First-principles data

When rhombohedral Al2BaPt (R-3m, no. 166) is calculated with PET-OMat-S (machine-learned potential) (remark: without LO-TO splitting), the highest phonon wavenumber at q = 0 (without LO–TO splitting) is 338 cm-1.
We ran vdW-DF2 on rhombohedral Ca2IrNi (R3m, no. 160) and found that its cell volume per atom is 28.3 Å³ per atom.
We ran DFT-PBEsol on hexagonal N6NbTa5 (P-62m, no. 189) and found that its density of electronic states g(E) within roughly 0.4 eV on either side of the Fermi level is 0.185 states/eV per atom, its GH is 225.2 GPa, its Young's modulus E in the Hill approximation is 558.9 GPa, its highest zone-center phonon frequency of the computed cell is 671.1 cm-1, its E_mix (ref. NbN and TaN, both P63/mmc) is -2.968 meV/atom and its Poisson's ratio (Hill) is 0.241.
When Pd2CuIn (P4/mmm) is calculated with DFT-PBEsol, the calculated bandgap is 0.00 eV.
We ran LAK on orthorhombic AgAl4Ni3 (Cmmm, no. 65) and found that its E_form is -0.41 eV/atom.
When rhombohedral Al2B4Hf3 (R32, no. 155) (+1.6% uniaxial strain along [1-100], other dimensions held) is calculated with HISS, the density of electronic states g(E) within roughly 0.2 eV on either side of the Fermi level is 0.108 states/eV per atom, the E_strained − E_unstrained is 3.719 meV/atom and the σ_uniaxial (tensile > 0) is 6.039 GPa.
When La4Se3S (Pm-3m) is calculated with DFT (LDA), the bulk elastic modulus is 86 GPa.
We ran MACE-MPA-0 (machine-learned potential) on orthorhombic Ru2V (Immm, no. 71) and found that its bulk elastic modulus is 265 GPa.
When rhombohedral As3BiS2Te4 (R3m, no. 160) is calculated with HSE06+D3(BJ), the effective mass of electrons is 0.11 m₀.
We ran DFT-PBEsol on tetragonal PtSr2Zn (P4/mmm, no. 123) and found that its transverse wave speed cT in a polycrystalline solid is 1.762 km s⁻¹ and its θD from the mean sound velocity is 198.1 K.
When tetragonal AuBr4Cs5 (I4/mmm, no. 139) is calculated with PET-OMat-S (machine-learned potential) (remark: without LO-TO splitting), the highest phonon wavenumber at q = 0 (without LO–TO splitting) is 86 cm-1.
We ran DFT-PBEsol on SnPb3STeSe2 (Pmm2) and found that its density ρ is 7.630 g/cm^3, its mean distance to the closest neighbouring atom is 2.916 Å, its a is 4.301 Å, its lattice parameter b is 8.607 Å, its lattice parameter c is 6.219 Å and its average distance between Te and its 6 nearest neighbours is 3.150 Å.
When hexagonal Ag4PdSr (P-6m2, no. 187) (-3% biaxial strain in the (10-10) plane) is calculated with SG4, the density of electronic states g(E) within roughly 0.2 eV on either side of the Fermi level is 0.280 states/eV per atom, the E_strained − E_unstrained is 18.98 meV/atom and the half-trace of the in-plane stress tensor (compression negative) is -4.978 GPa.
When monoclinic Ag2CsH5K2 (C2/m, no. 12) is calculated with DFT-PBEsol (remark: without LO-TO splitting), the highest phonon wavenumber at q = 0 (without LO–TO splitting) is 865 cm-1.
We ran DFT-HSE06 on monoclinic AuCuRb2Se2 (C2/m, no. 12) and found that its calculated minimum direct energy gap is 2.422 eV.
We ran optB86b-vdW on Sr2CaAu3Si6 (C2/m) (on the lattice of Sr2CaPd3Si6) and found that its density of electronic states g(E) within roughly 0.4 eV on either side of the Fermi level is 0.273 states/eV per atom.